First-principles data

Formula, Space group, Theory, Remark, Formation energy from the elements [eV per atom]
stannite-type CdCu2GeTe4, -, LDA, -, 0.0
AsCd2I, I-42d, r2SCAN+SOC, -, -0.5
scandium niobium boride (ScNbB2), Amm2, PBEsol, -, -0.7
Nb-V-W-Al compound Nb4V3WAl4, P2/m, MACE-MPA-0 (machine-learned potential), -, -0.2
BaAuSn, P-6m2, WC, -, -0.7
LaYAl2, Amm2, r²SCAN, -, -0.4
Nb3N2, R-3c, PBEsol, -, -1.2
Li2Se4SiZn, I-4, HSE06, -, -1.0
yttrium nickel phosphide (Y2Ni3P4), P-4m2, HSE06, doubtful: it includes the strain energy of another functional's geometry, -1.2
strontium calcium magnesium phosphide (SrCaMgP2), Cmc21, r²SCAN, -, -1.3
AsCaNZn, P4/nmm, HSE06, -, -0.4
LiSeO3F, C2/m, SevenNet-l3i5+D3(BJ) (machine-learned potential), -, -1.3
CsRbSeF6, P3m1, LDA, doubtful: it includes the strain energy of another functional's geometry, -2.5
Hf-Nb-Cu compound Hf2Nb2Cu, I4/mmm, PET-OMat-S (machine-learned potential), -, -0.1
cesium yttrium oxide (CsYO2), P63/mmc, TM, -, -2.8
yttrium indium copper oxide (Y2InCu3O6), C2/m, r2SCAN+D3(BJ)-ATM, -, -2.2